DFT results

r²SCAN run on amorphous InGaZnO4, O atom (bonded to 1 In, 1 Ga and 1 Zn; 3.69 Å from the defect) at an O vacancy holding two H (charge +2; as one H on metal and a hydroxyl; the missing O was bonded to 3 In and 1 Zn; nearest metals Zn at 1.7 Å, In at 2.2 Å, In at 2.3 Å, In at 2.5 Å and Zn at 3.0 Å) (remark: not checked against measurements; a learned potential made the glass; without the cell's charged background, about 0.2 eV higher per unit of positive charge; with the core hole its sign may differ) finished: initial-state chemical shift of the O 1s binding energy from its mean in the defect-free film = 0.26 eV, initial-state O 1s core-level shift (CLS) from the same atom's binding energy in the pristine structure = 0.08 eV
r²SCAN run on amorphous In-Ga-Zn oxide (In:Ga:Zn = 1:1:2), O atom (of a hydroxyl; neighbours Zn at 1.97 Å (which has 6 O), Ga at 2.17 Å (5 O), In at 2.22 Å (5 O); H at 1.000 Å; 1.0 Å from the defect) at interstitial H (charge -1; as a hydroxyl; nearest metals Zn at 2.5 Å, Zn at 2.5 Å, Zn at 2.6 Å, Ga at 2.7 Å and In at 2.8 Å) (remark: not checked against measurements; a learned potential made the glass; metals trap two of the electrons, and in HSE06 such forms are almost never as stable as charge +1; includes a lasting rearrangement of the glass; without the cell's charged background, about 0.2 eV higher per unit of positive charge; with the core hole its sign may differ) finished: initial-state chemical shift of the O 1s binding energy from its mean in the defect-free film = -0.27 eV, initial-state O 1s core-level shift (CLS) from the same atom's binding energy in the pristine structure = 0.14 eV
r²SCAN run on amorphous In2O3, O atom (bonded to 3 In; 3.79 Å from the defect) at interstitial H (charge -1; as a hydroxyl; nearest metals In at 2.9 Å, In at 2.9 Å, In at 2.9 Å, In at 3.0 Å and In at 3.0 Å) (remark: not checked against measurements; a learned potential made the glass; it may ionize in a larger cell; metals trap two of the electrons, and in HSE06 such forms are almost never as stable as charge +1; includes a lasting rearrangement of the glass; without the cell's charged background, about 0.2 eV higher per unit of positive charge; with the core hole its sign may differ) finished: initial-state chemical shift of the O 1s binding energy from its mean in the defect-free film = -0.27 eV, initial-state O 1s core-level shift (CLS) from the same atom's binding energy in the pristine structure = 0.19 eV
r²SCAN run on amorphous InGaZnO_x (In/Ga/Zn molar ratio 2/1/1), O atom (bonded to 3 In and 1 Ga; 3.07 Å from the defect) at interstitial H (charge -1; as a hydroxyl; nearest metals In at 2.7 Å, In at 2.8 Å, In at 2.9 Å, Ga at 2.9 Å and Ga at 2.9 Å) (remark: not checked against measurements; a learned potential made the glass; metals trap two of the electrons, and in HSE06 such forms are almost never as stable as charge +1; includes a lasting rearrangement of the glass; without the cell's charged background, about 0.2 eV higher per unit of positive charge; with the core hole its sign may differ) finished: initial-state chemical shift of the O 1s binding energy from its mean in the defect-free film = 0.37 eV, initial-state O 1s core-level shift (CLS) from the same atom's binding energy in the pristine structure = -0.01 eV
r²SCAN run on amorphous oxide of In and Ga in the atomic ratio 3:1, O atom (bonded to 3 In and 1 Ga; to 3 In without the defect; 3.04 Å from the defect) at an O vacancy holding one H (charge -1; as H on metal; the missing O was bonded to 3 In and 1 Ga; nearest metals In at 2.1 Å, Ga at 2.2 Å, In at 2.5 Å, In at 2.7 Å and In at 3.7 Å) (remark: not checked against measurements; a learned potential made the glass; it may ionize in a larger cell; metals trap two of the electrons, and in HSE06 such forms are almost never as stable as charge +1; without the cell's charged background, about 0.2 eV higher per unit of positive charge; with the core hole its sign may differ) finished: initial-state chemical shift of the O 1s binding energy from its mean in the defect-free film = -0.51 eV, initial-state O 1s core-level shift (CLS) from the same atom's binding energy in the pristine structure = -0.15 eV
r²SCAN run on amorphous In-Ga-Zn oxide (In:Ga:Zn = 1:2:1), O atom (bonded to 3 Ga; 3.45 Å from the defect) at an O vacancy (charge +2; the missing O was bonded to 2 Ga and 1 Zn; nearest metals Zn at 2.1 Å, Ga at 2.7 Å, Ga at 2.9 Å, Ga at 3.3 Å and Ga at 3.3 Å) (remark: not checked against measurements; a learned potential made the glass; includes a lasting rearrangement of the glass; without the cell's charged background, about 0.2 eV higher per unit of positive charge; with the core hole its sign may differ) finished: initial-state chemical shift of the O 1s binding energy from its mean in the defect-free film = 0.40 eV, initial-state O 1s core-level shift (CLS) from the same atom's binding energy in the pristine structure = 0.17 eV
r²SCAN run on amorphous InGaZnO_x (In/Ga/Zn molar ratio 1/1/4), O atom (bonded to 4 Zn; 2.85 Å from the defect) at an O vacancy holding one H (charge +1; as H on metal; the missing O was bonded to 1 In, 1 Ga and 2 Zn; nearest metals Ga at 1.9 Å, Zn at 2.0 Å, In at 2.5 Å, Zn at 2.6 Å and Zn at 3.3 Å) (remark: not checked against measurements; a learned potential made the glass; without the cell's charged background, about 0.2 eV higher per unit of positive charge; with the core hole its sign may differ) finished: initial-state chemical shift of the O 1s binding energy from its mean in the defect-free film = -0.21 eV, initial-state O 1s core-level shift (CLS) from the same atom's binding energy in the pristine structure = 0.26 eV
r²SCAN run on amorphous InGaZnO_x (In/Ga/Zn molar ratio 10/1/1), O atom (bonded to 4 In; 3.23 Å from the defect) at an O vacancy (charge 0; the missing O was bonded to 3 In; nearest metals In at 1.9 Å, In at 2.0 Å, In at 2.3 Å, In at 3.5 Å and In at 3.8 Å) (remark: not checked against measurements; a learned potential made the glass; it may ionize in a larger cell; with the core hole its sign may differ) finished: initial-state chemical shift of the O 1s binding energy from its mean in the defect-free film = -0.10 eV, initial-state O 1s core-level shift (CLS) from the same atom's binding energy in the pristine structure = -0.06 eV
r²SCAN run on amorphous In-Zn oxide (In:Zn = 5:1), O atom (bonded to 3 In; to 3 In and 1 Zn without the defect; 2.67 Å from the defect) at interstitial H (charge -1; as H on metal; nearest metals In at 1.9 Å, In at 2.0 Å, In at 2.7 Å, In at 2.9 Å and In at 3.4 Å) (remark: not checked against measurements; a learned potential made the glass; usually not the lowest form at this charge; includes a lasting rearrangement of the glass; without the cell's charged background, about 0.2 eV higher per unit of positive charge; with the core hole its sign may differ) finished: initial-state chemical shift of the O 1s binding energy from its mean in the defect-free film = -0.02 eV, initial-state O 1s core-level shift (CLS) from the same atom's binding energy in the pristine structure = 0.04 eV
r²SCAN run on non-crystalline Ga2O3, O atom (bonded to 3 Ga; 2.68 Å from the defect) (the higher in shift of 2 such) at an O vacancy holding one H (charge -1; as H on metal; the missing O was bonded to 3 Ga; nearest metals Ga at 1.6 Å, Ga at 1.6 Å, Ga at 2.1 Å, Ga at 3.3 Å and Ga at 3.4 Å) (remark: not checked against measurements; a learned potential made the glass; metals trap two of the electrons, and in HSE06 such forms are almost never as stable as charge +1; without the cell's charged background, about 0.2 eV higher per unit of positive charge; with the core hole its sign may differ) finished: initial-state chemical shift of the O 1s binding energy from its mean in the defect-free film = 0.10 eV, initial-state O 1s core-level shift (CLS) from the same atom's binding energy in the pristine structure = -0.04 eV
r²SCAN run on amorphous InGaZnO_x (In/Ga/Zn molar ratio 1/3/6), O atom (bonded to 1 In, 1 Ga and 1 Zn; 2.43 Å from the defect) at interstitial H (charge -1; as H on metal; nearest metals Zn at 1.6 Å, Zn at 1.7 Å, Ga at 2.3 Å, Zn at 2.9 Å and Zn at 3.0 Å) (remark: not checked against measurements; a learned potential made the glass; usually not the lowest form at this charge; without the cell's charged background, about 0.2 eV higher per unit of positive charge; with the core hole its sign may differ) finished: initial-state chemical shift of the O 1s binding energy from its mean in the defect-free film = -0.35 eV, initial-state O 1s core-level shift (CLS) from the same atom's binding energy in the pristine structure = 0.10 eV
r²SCAN run on amorphous In-Ga-Zn oxide (In:Ga:Zn = 3:1:1), interstitial H (charge -1) (remark: not checked against measurements; a learned potential made the glass; without the cell's charged background, about 0.2 eV higher per unit of positive charge; with the core hole its sign may differ; most sites include a lasting rearrangement of the glass; most sites probably have a lower form) finished: mean of 16 per-site averages of the initial-state O 1s XPS binding energy shift for oxygen within 4 Å of the defect, with respect to the same atoms in its absence = -0.13 eV, minimum over 16 defect sites of the mean initial-state O 1s core-level binding-energy shift of O atoms within 4 Å of the defect, relative to the same atoms without the defect = -0.27 eV, initial-state O 1s core-electron binding energy shift (ΔCEBE) from the same atoms in the defect-free host, averaged over O within 4 Å of the defect, maximum of 16 sites sampled = -0.03 eV